| Crystal | Symmetry | System | Functional | Remark | Result |
|---|---|---|---|---|---|
| CoLi2O2 | No. 142 | - | r2SCAN+U | - | shear modulus 46 GPa; Young's modulus 119 GPa |
| VAsO5 (vanadium(V) oxide arsenate) | No. 1 | - | r2SCAN | - | incompressibility 8 GPa |
| AlAgV2 | No. 129 | - | r2SCAN | - | crystal density 6.58 g/cm³; cohesion energy 4.12 eV/atom; DOS at the Fermi level 0.46 per eV per atom |
| ZrGe (zirconium monogermanide) | No. 62 | - | r2SCAN | - | incompressibility 132 GPa |
| W2S5 | No. 38 | - | r2SCAN+rVV10 | the magnetic order is undecided | largest atom-resolved magnetic moment 0.46 μ_B; magnetisation μ0M 0.00 T; magnitude of the spin polarisation of the Fermi-level density of states 66 %; energetic preference for ferromagnetism over the lowest-lying alternative ordering -3 meV per magnetic atom |
| (NO2)2Zr4(NO3)(PO4)2(OH)F10 | P1 | - | derived from G0W0 from HSE06 | - | band gap increase from HSE06 to G0W0 3.47 eV |
| In2PdSe4 | No. 14 | - | r2SCAN+rVV10 | - | formation energy -0.58 eV/atom |
| Mg3Ba2O5 | No. 12 | - | r2SCAN | - | volume 14.4 Å³ per atom |
| Ta7B2 | Pmc21 | - | r2SCAN | - | formation energy -0.38 eV/atom |
| Mg2Fe2Tc2O9 | P-3c1 | - | r2SCAN | - | shear modulus 88 GPa; Young's modulus 229 GPa |
| CuBaLi3Te3 | No. 25 | (011) surface | r2SCAN+rVV10 | - | surface energy γ 0.47 J m⁻² |
| Sn5Co4 | No. 10 | - | r2SCAN | - | crystal density 6.36 g/cm³; energy relative to competing phases 62 meV atom⁻¹; cohesion energy 3.85 eV/atom; DOS at the Fermi level 0.38 per eV per atom |
| SrAl3Ge2 | P21/m | - | the learned potential PET-MAD, at its own relaxed structure and not DFT's | - | equilibrium volume predicted by a machine-learned interatomic potential 22.04 Å³ per atom; ML-potential energy of formation for structures optimised with the same potential -0.362 eV/atom; machine-learned force field energy above the hull of competing phases at MLFF-optimised geometries 57 meV atom⁻¹ |
| Pd6NiCa | No. 225 | - | r2SCAN | - | volume 15.4 Å³ per atom |
| Cu3Cr3Nb4 | No. 123 | - | r2SCAN | the magnetic order is undecided | largest atom-resolved magnetic moment 2.29 μ_B; magnetisation μ0M 0.21 T; magnitude of the spin polarisation of the Fermi-level density of states 12 % |
| BiCrBPTe6 | R-3 | - | r2SCAN+rVV10 | - | crystal density 6.04 g/cm³; energy relative to competing phases 99 meV atom⁻¹; cohesion energy 3.30 eV/atom |